DFT results

DFT-PBE run on ordered Hf₀.₅Zr₀.₅NbO₄ [C222] finished: formation energy = -2.96 eV/atom
vdW-DF-cx run on Bi₂Ga₂InSb [P3m1], +0.75% equibiaxial strain in (0001) finished: volume = 34.1 Å³/atom
DFT-PBE run on O₉TeW₂ [Cmmm], shear strain of +4.5% between the [001] and [010] directions finished: energy relative to the unstrained cell = 5.819 meV/atom, shear stress = 2.726 GPa
PET-MAD-S 1.6 (machine-learned potential) run on laurite (ruthenium disulfide) finished: longitudinal speed of sound in a polycrystal = 7.218 km/s, transverse speed of sound in a polycrystal = 4.327 km/s, elastic Debye temperature = 578.0 K